{"compound": "chalcopyrite magnesium silicon nitride", "system": "V_Si[0] center, 32-atom cell, from the pure elements", "method": "MACE-MPA-0 (machine-learned potential)", "energy of formation [eV]": 12.08}